Simulation summary

wadeite-type Rb₂TiSi₃O₉ was studied in r2SCAN shifted to the HSE06 gap, where its n(0) equals 1.71, its ε∞ equals 2.91, its optical constant n at 589 nm equals 1.73, its optical anisotropy Δn in the long-wavelength limit equals 0.045, its birefringence at 589 nm equals 0.050 and its Abbe's number equals 39.
Within r2SCAN shifted to the HSE06 gap, LiCuGeF₆ (space group P-31c, No. 163) is found to have a n(0) of 1.53, an ε∞ of 2.36, an optical constant n at 589 nm of 1.57, an optical anisotropy Δn in the long-wavelength limit of 0.006, a birefringence at 589 nm of 0.011 and a threshold energy for direct absorption of 1 per micrometer of 2.82 eV.
Within r2SCAN shifted to the HSE06 gap + spin-orbit coupling, Ba₅Bi₂OSe (space group P4/mmm, No. 123) is found to have a n(0) of 2.96, an ε∞ of 8.74, an optical constant n at 589 nm of 3.00, an optical anisotropy Δn in the long-wavelength limit of 0.120, a birefringence at 589 nm of 0.144 and a threshold energy for direct absorption of 1 per micrometer of 0.61 eV.
As₂S₃ (space group Pnma, No. 62) was studied in r2SCAN+rVV10 shifted to the HSE06 gap, where its n(0) equals 3.32, its ε∞ equals 11.0, its optical constant n at 589 nm equals 4.05, its optical anisotropy Δn in the long-wavelength limit equals 0.718, its birefringence at 589 nm equals 1.146 and its threshold energy for direct absorption of 1 per micrometer equals 1.97 eV. When As2S3 (amorphous) is measured, the refractive index is 2.4 (infrared). When As2S3 (orpiment, P21/c) is measured, the size of the birefringence is 0.6 (at 589 nm). When As2S3 (phase not stated) is measured, the electronic permittivity is 7.5.
Within r2SCAN shifted to the HSE06 gap, TlTi2(PO4)3 (space group R-3c) is found to have a n(0) of 1.92, an ε∞ of 3.68, an optical constant n at 589 nm of 1.98, an optical anisotropy Δn in the long-wavelength limit of 0.062, a birefringence at 589 nm of 0.073 and an Abbe's number of 20.
Within r2SCAN shifted to the HSE06 gap, chalcopyrite CuInS₂ is found to have a n(0) of 2.74, an ε∞ of 7.49, an optical constant n at 589 nm of 2.85, an optical anisotropy Δn in the long-wavelength limit of 0.049, a birefringence at 589 nm of 0.067 and a threshold energy for direct absorption of 1 per micrometer of 1.21 eV. In the lab, it shows a refractive index of 2.6 (chalcopyrite), an electronic permittivity of 6.3 (chalcopyrite, from refractive index squared) and a size of the birefringence of 0.0082 (ne < no).
Ba₂Bi₂O₂Se₃ (space group C2/m, No. 12) was studied in r2SCAN shifted to the HSE06 gap + spin-orbit coupling, where its n(0) equals 3.04, its ε∞ equals 9.26, its optical constant n at 589 nm equals 3.86, its optical anisotropy Δn in the long-wavelength limit equals 1.059, its birefringence at 589 nm equals 2.128 and its threshold energy for direct absorption of 1 per micrometer equals 1.46 eV.
CsBBr₄ (space group Cmcm, No. 63) was studied in r2SCAN+rVV10 shifted to the HSE06 gap, where its n(0) equals 1.64, its ε∞ equals 2.70, its optical constant n at 589 nm equals 1.67, its optical anisotropy Δn in the long-wavelength limit equals 0.023, its birefringence at 589 nm equals 0.024 and its Abbe's number equals 40.